{"formula": "rhombohedral WTe₃Se₈", "sg": "R3̄m, No. 166", "case": "pressurized to 3 GPa", "xc": "LDA", "D(E) averaged from about 0.4 eV below to about 0.4 eV above EF [states/eV per atom]": 0.391}
{"formula": "cubic Cu₃AsS₄", "sg": "P4̄3m, No. 215", "xc": "r²SCAN-L", "D(E) averaged from about 0.4 eV below to about 0.4 eV above EF [states/eV per atom]": 0.418}
{"formula": "Sn4Zn2SeTe5", "sg": "P3m1", "xc": "LDA", "D(E) averaged from about 0.4 eV below to about 0.4 eV above EF [states/eV per atom]": 0.243}
{"formula": "GdIr2Si2", "sg": "I4/mmm", "case": "+2% biaxial strain in the (001) plane", "xc": "MGGAC", "D(E) averaged from about 0.4 eV below to about 0.4 eV above EF [states/eV per atom]": 0.299, "largest atomic spin magnetic moment [Bohr magnetons]": 6.885}
{"formula": "rhombohedral Au₃O₂", "sg": "R3̄m, No. 166", "xc": "LDA", "D(E) averaged from about 0.4 eV below to about 0.4 eV above EF [states/eV per atom]": 0.400}
{"formula": "V3Co2Ir", "sg": "C2/m", "xc": "r2SCAN", "D(E) averaged from about 0.4 eV below to about 0.4 eV above EF [states/eV per atom]": 1.087, "highest Gamma-point phonon wavenumber of the calculated cell [cm^-1]": 279.7, "ΔH_mix relative to VIr (P4/mmm) and VCo (P4/mmm) [meV per atom]": -6.016}
{"formula": "trigonal GeSn₂", "sg": "P3m1, No. 156", "case": "ε_[0001] = +4.5%, uniaxial", "xc": "HSE06", "D(E) averaged from about 0.4 eV below to about 0.4 eV above EF [states/eV per atom]": 0.102, "energy relative to the unstrained structure [meV per atom]": 17.31, "uniaxial normal stress (compression negative) [GPa]": 3.948}
{"formula": "monoclinic Ga₆AsP₂Sb₃", "sg": "C2/m, No. 12", "xc": "HSE06", "D(E) averaged from about 0.4 eV below to about 0.4 eV above EF [states/eV per atom]": 0.358}
{"formula": "AlB2-type BaGa₂", "xc": "LDA", "D(E) averaged from about 0.4 eV below to about 0.4 eV above EF [states/eV per atom]": 0.596}
{"formula": "Ag2CdSe4", "sg": "I41/a", "case": "at 2 GPa", "xc": "LDA", "remark": "doubtful: the cell's symmetry or starting geometry may have kept it from a lower structure", "D(E) averaged from about 0.4 eV below to about 0.4 eV above EF [states/eV per atom]": 0.391}
{"formula": "tetragonal ordered Sc₂TiMg₀.₅Zn₀.₅N", "sg": "I4/mmm, No. 139", "xc": "TM", "D(E) averaged from about 0.4 eV below to about 0.4 eV above EF [states/eV per atom]": 0.650}
{"formula": "Au10ZnAg", "sg": "C2/m", "xc": "PBEsol", "D(E) averaged from about 0.4 eV below to about 0.4 eV above EF [states/eV per atom]": 0.282, "G_VRH [GPa]": 29.76, "polycrystalline Young's modulus (Hill) [GPa]": 84.22, "highest Gamma-point phonon wavenumber of the calculated cell [cm^-1]": 164.8, "ΔH_mix relative to Au₅Ag (Cmmm) and Au₅Zn (Cmmm) [meV per atom]": -0.757, "Poisson's ratio (Voigt–Reuss–Hill average)": 0.415}
{"formula": "hcp Ag", "xc": "HSE06", "D(E) averaged from about 0.4 eV below to about 0.4 eV above EF [states/eV per atom]": 0.252, "highest Gamma-point phonon wavenumber of the calculated cell [cm^-1]": 156.9}
{"formula": "trigonal La₂YCd₃", "sg": "P3̄m1, No. 164", "xc": "LDA", "D(E) averaged from about 0.4 eV below to about 0.4 eV above EF [states/eV per atom]": 1.064}
{"formula": "Cd3HgSb4P4", "sg": "R3m", "xc": "HISS", "remark": "doubtful", "D(E) averaged from about 0.4 eV below to about 0.4 eV above EF [states/eV per atom]": 0.322}
{"formula": "K2InLiTeSe", "sg": "I212121", "case": "on the lattice of K2NaLiTeSe", "xc": "PBEsol", "D(E) averaged from about 0.4 eV below to about 0.4 eV above EF [states/eV per atom]": 0.213}